Simulation summary

optB88-vdW//rev-vdW-DF2 run on reaction 3/2 [Al(N(CH3)2)3]2(g) + Ni(CH2CHCH2)Cp(g) → NiAl(s) + Al(N(CH3)2)2Cp(g) + Al(CH2CHCH2)(N(CH3)2)2(g) + 5 CH3NCH2(g) + 5/2 H2(g) (remark: this method missed its lab check, putting depositions too far uphill) finished: electronic reaction energy = 8.55 eV, reaction free energy with each gas at 1 bar (200 °C) = 1.97 eV, reaction free energy with each gas at 1 bar (300 °C) = 0.81 eV, reaction free energy with each gas at 1 bar (400 °C) = -0.37 eV
rev-vdW-DF2 run on reaction Sc(acac)3(g) + 1/3 Si3H8(g) → ScSi(s) + 9/4 CH3C(O)CHCCH2(g) + 15/4 CO(g) + 61/12 H2(g), acac: acetylacetonate (remark: this method missed its lab check, putting depositions too far uphill) finished: electronic reaction energy = 14.62 eV, reaction free energy with each gas at 1 bar (200 °C) = 6.44 eV, reaction free energy with each gas at 1 bar (300 °C) = 5.01 eV, reaction free energy with each gas at 1 bar (400 °C) = 3.57 eV
optB88-vdW//rev-vdW-DF2 run on reaction Ti(N(CH3)2)3Cp(g) + 2 SiH2Cl2(g) → TiSi2(s) + CpH(g) + 3 CH3NCH2(g) + H2(g) + 4 HCl(g) (remark: this method missed its lab check, putting depositions too far uphill) finished: electronic reaction energy = 7.67 eV, reaction free energy with each gas at 1 bar (200 °C) = 3.10 eV, reaction free energy with each gas at 1 bar (300 °C) = 2.27 eV, reaction free energy with each gas at 1 bar (400 °C) = 1.43 eV
r²SCAN+rVV10//rev-vdW-DF2 run on reaction Pt(CH3)3Cp(g) + CH3CH(CH3)OH(g) → Pt(s) + CH3C(CH3)O(g) + 4 C2H2(g) + 4 H2(g) (remark: this method missed its lab check, putting depositions too far uphill) finished: electronic reaction energy = 10.23 eV, reaction free energy with each gas at 1 bar (200 °C) = 4.40 eV, reaction free energy with each gas at 1 bar (300 °C) = 3.42 eV, reaction free energy with each gas at 1 bar (400 °C) = 2.43 eV
RPBE//rev-vdW-DF2 run on WCl6 (g) + 6 SiH(CH3)3 (g) = W (s) + 6 SiCl(CH3)3 (g) + 3 H2 (g) (remark: this method missed its lab check, putting depositions too far uphill) finished: electronic reaction energy = -4.61 eV, reaction free energy with each gas at 1 bar (200 °C) = -5.77 eV, reaction free energy with each gas at 1 bar (300 °C) = -5.99 eV, reaction free energy with each gas at 1 bar (400 °C) = -6.22 eV
rev-vdW-DF2 run on reaction Mo((CH3)3CN)2(N(CH3)2)2(g) + 5 SiHCl3(g) → MoSi2(s) + 3 SiCl4(g) + 2 CH3C(CH2)CH3(g) + 4 HCN(g) + 6 H2(g) + 3 HCl(g) (remark: this method missed its lab check, putting depositions too far uphill) finished: electronic reaction energy = 9.72 eV, reaction free energy with each gas at 1 bar (200 °C) = 0.50 eV, reaction free energy with each gas at 1 bar (300 °C) = -1.10 eV, reaction free energy with each gas at 1 bar (400 °C) = -2.70 eV
rev-vdW-DF2 run on reaction 2 Ni(iPr-dad)2(g) + 3/2 [AlCl3]2(g) → Ni2Al3(s) + 8 CH3CCH(g) + 8 HCN(g) + 15/2 H2(g) + 9 HCl(g), iPr-dad: 1,4-diisopropyl-1,4-diazabutadiene (remark: this method missed its lab check, putting depositions too far uphill) finished: electronic reaction energy = 40.63 eV, reaction free energy with each gas at 1 bar (200 °C) = 15.20 eV, reaction free energy with each gas at 1 bar (300 °C) = 10.73 eV, reaction free energy with each gas at 1 bar (400 °C) = 6.26 eV
rev-vdW-DF2 run on reaction Ni(EtCp)2(g) + 39/5 H2(g) → Ni(s) + 28/5 C2H4(g) + 14/5 CH4(g) (remark: this method missed its lab check, putting depositions too far uphill) finished: electronic reaction energy = -1.94 eV, reaction free energy with each gas at 1 bar (200 °C) = -1.69 eV, reaction free energy with each gas at 1 bar (300 °C) = -1.84 eV, reaction free energy with each gas at 1 bar (400 °C) = -1.95 eV
rev-vdW-DF2 run on reaction Ru(Me-amd)2(CO)2(g) + 1/2 CH3OH(g) → Ru(s) + 4 HCN(g) + 5/2 CO(g) + 4 CH4(g), Me-amd: N,N'-dimethylacetamidinate (remark: this method missed its lab check, putting depositions too far uphill) finished: electronic reaction energy = 5.99 eV, reaction free energy with each gas at 1 bar (200 °C) = -1.07 eV, reaction free energy with each gas at 1 bar (300 °C) = -2.36 eV, reaction free energy with each gas at 1 bar (400 °C) = -3.65 eV
optB88-vdW//rev-vdW-DF2 run on the reaction Rh(EtCp)(chd)(g) + 7/2 N2H4(g) → Rh(s) + C6H6(g) + 7 HCN(g) + 9 H2(g), chd: 1,3-cyclohexadiene (remark: this method missed its lab check, putting depositions too far uphill) finished: electronic reaction energy = 7.65 eV, reaction free energy with each gas at 1 bar (200 °C) = -3.16 eV, reaction free energy with each gas at 1 bar (300 °C) = -4.91 eV, reaction free energy with each gas at 1 bar (400 °C) = -6.68 eV
RPBE//rev-vdW-DF2 run on the reaction HfI4(g) + 7/3 SiH3CH3(g) → HfSi(s) + 4/3 SiI3CH3(g) + 3 H2(g) + CH4(g) (remark: this method missed its lab check, putting depositions too far uphill) finished: electronic reaction energy = 0.52 eV, reaction free energy with each gas at 1 bar (200 °C) = -0.31 eV, reaction free energy with each gas at 1 bar (300 °C) = -0.47 eV, reaction free energy with each gas at 1 bar (400 °C) = -0.65 eV